Computed values

formula	case	theory	remark	result
NH adsorbed on β-Si3N4(0001) with 6.0 NH2 and 6.0 NH per nm²	coverage 0.67 per nm², intact	rev-vdW-DF2//r²SCAN+rVV10	not checked against measurements; at best metastable, as a reacted form is lower in r2SCAN+rVV10	adsorption energy E_ads (negative = exothermic) -1.56 eV
4-formula-unit SrTiO3 perovskite supercell with 1 La substituted for Sr and 1 N for O	lowest arrangement found, stress-free, space group P1, pseudocubic axes a ≤ b ≤ c, single domain at 0 K and fixed strain	DFT (PBEsol)	the same calculation in r2SCAN+rVV10 missed its lab check; the cell is polar, so this may be a frozen ferroelectric's response; omits the quantum motion that keeps real SrTiO3 non-polar	isotropic average of the static dielectric tensor 192; static k-value in the a direction 237; static permittivity in the b direction 123; static dielectric constant along c 215
gas-phase ion-pair formation e⁻ + GeMe3Et → GeMe3⁺ + C2H5⁻ + e⁻	-	r²SCAN-D4//ωB97X-D3(BJ)	not checked against measurements	thermodynamic threshold energy at 0 K 9.78 eV
a-Al2O3 with 7.2 OH/nm²	etch step *Al + *OH + HF(g) + H2O(g) → *Al-F + H2O(g) + H2O(g) (HF turning OH into H2O, with H2O as the proton's relay), 1.11 nm² cell	ωB97M-V//r²SCAN+rVV10	not checked against measurements; a lower path may exist; one patch of a glass that a learned potential made; the surface is metastable, as it has a lower form	ΔE‡ relative to the adsorbed state 0.44 eV; energy of the TS referenced to the separated reactants -0.99 eV; Ea,rev (from the adsorbed products) 0.45 eV